Computed values

spinel Mg2GeO4, temperature: 150 | r2SCAN meta-GGA | phonon thermal conductivity κ_ph in the direction where it is highest, from the Boltzmann equation with r2SCAN at 150 K 104.27 W m⁻¹ K⁻¹ | direction-averaged phonon thermal conductivity of the isotopically pure crystal at 150 K from the Boltzmann transport equation with r2SCAN 115.96 W m⁻¹ K⁻¹ | four-phonon scattering fraction for heat-carrying modes at 150 K from the Boltzmann transport equation with r2SCAN 0.6 % | phonon mean free path at 50% cumulative lattice thermal conductivity at 150 K (BTE, r2SCAN) 543.6 nm | r2SCAN phonon thermal conductivity in the a direction at 150 K from Boltzmann transport theory 104.27 W m⁻¹ K⁻¹ | κ_ph(150 K) parallel to b from the Peierls–Boltzmann equation at the r²SCAN level 104.27 W m⁻¹ K⁻¹
W2N (space group P63/mmc, no. 194) | r2SCAN meta-GGA | magnetization M 0.00 μ_B/atom
MnKTe2 (space group I-4m2, no. 119) | r2SCAN meta-GGA | volume per atom 33.7 Å^3/atom
GaAl(BO3)2 (space group R-3), temperature: 300 | r2SCAN meta-GGA | phonon thermal conductivity κ_ph in the direction where it is highest, from the Boltzmann equation with r2SCAN at 300 K 21.54 W m⁻¹ K⁻¹ | direction-averaged phonon thermal conductivity of the isotopically pure crystal at 300 K from the Boltzmann transport equation with r2SCAN 21.26 W m⁻¹ K⁻¹ | four-phonon scattering fraction for heat-carrying modes at 300 K from the Boltzmann transport equation with r2SCAN 2.7 % | phonon mean free path at 50% cumulative lattice thermal conductivity at 300 K (BTE, r2SCAN) 52.0 nm | r2SCAN phonon thermal conductivity in the a direction at 300 K from Boltzmann transport theory 21.54 W m⁻¹ K⁻¹ | κ_ph(300 K) parallel to b from the Peierls–Boltzmann equation at the r²SCAN level 21.54 W m⁻¹ K⁻¹
PtRe6W (space group Amm2, no. 38) | a learned potential, on a structure that the potential relaxed and DFT didn't | volume of the MLFF-optimized structure without DFT optimization 14.74 Å^3/atom | E_f (MLIP energy and geometry, not DFT-relaxed) -0.052 eV/atom | MLIP energy above competing phases (MLIP-relaxed structure, no DFT relaxation) 63 meV/atom
SnCoZr (space group P-62m, no. 189) | r2SCAN meta-GGA | Fermi velocity v_F 3.16 10⁵ m/s
CdGeP2 chalcopyrite, (211) surface | r2SCAN meta-GGA | surface energy σ 0.81 J m-2
SnCsSb (space group P63mc, no. 186), temperature: 600, bands: hse06, carriers: holes, doping: 19 | AMSET without the carriers' screening of phonons (r²SCAN's bands fitted to HSE06's, with spin-orbit coupling) | p-type carrier mobility at 600 K computed with AMSET 107 cm²/(V s) | AMSET hole mobility along the second-best axis at 600 K 57 cm²/(V s) | Fröhlich scattering fraction for holes in the impurity-free crystal at 600 K 97 % | polar optical phonon scattering rate of holes in the pure crystal at 600 K 57.7 per ps | AMSET-calculated mobility at 600 K for a hole concentration of 10¹⁹ cm⁻³ 79 cm²/(V s) | p-type conductivity at p = 10¹⁹ cm⁻³ and 600 K (AMSET) 127 S/cm
RbBaP (space group Pbcn) | r²SCAN+rVV10 | volume per atom 35.0 Å^3/atom
wurtsalt ZrZnN2, temperature: 300, grain: 20 | r2SCAN meta-GGA | phonon thermal conductivity κ_ph in the direction where it is highest, from the Boltzmann equation with r2SCAN at 300 K 8.23 W m⁻¹ K⁻¹ | direction-averaged phonon thermal conductivity of the isotopically pure crystal at 300 K from the Boltzmann transport equation with r2SCAN 8.00 W m⁻¹ K⁻¹ | four-phonon scattering fraction for heat-carrying modes at 300 K from the Boltzmann transport equation with r2SCAN 10.3 % | phonon mean free path at 50% cumulative lattice thermal conductivity at 300 K (BTE, r2SCAN) 20.7 nm | r2SCAN phonon thermal conductivity in the a direction at 300 K from Boltzmann transport theory 8.23 W m⁻¹ K⁻¹ | κ_ph(300 K) parallel to b from the Peierls–Boltzmann equation at the r²SCAN level 8.23 W m⁻¹ K⁻¹
WMoSe2S2 (space group P-6m2), (11-28) surface | r²SCAN+rVV10 | surface energy σ 1.10 J m-2
CuGaGeSiP4 (space group I-4), (121) surface | r2SCAN meta-GGA | surface energy σ 1.06 J m-2
NbZr2 (space group P-3m1, no. 164) | a learned potential, on a structure that the potential relaxed and DFT didn't | volume of the MLFF-optimized structure without DFT optimization 20.84 Å^3/atom | E_f (MLIP energy and geometry, not DFT-relaxed) 0.115 eV/atom | MLIP energy above competing phases (MLIP-relaxed structure, no DFT relaxation) 115 meV/atom
ordered CsSn0.5Ge0.5 (space group I-4c2, no. 120), (112) surface | r2SCAN meta-GGA | surface energy σ 0.17 J m-2
Hf4CoBaK3O12 (space group P3m1, no. 156), (10-11) surface | r²SCAN+rVV10 (remark: may be polar) | surface energy σ 1.07 J m-2
Os3ReTiZr2Hf (space group P4mm, no. 99) | DFT (PBEsol) | Allen–Dynes log-average phonon frequency (SOC included) 18.3 meV | λ_L (clean limit, with SOC) 50 nm | ξ_0 (clean limit, with SOC) 1700 nm | electron–phonon coupling constant times mean square phonon energy, including spin–orbit coupling 177 meV²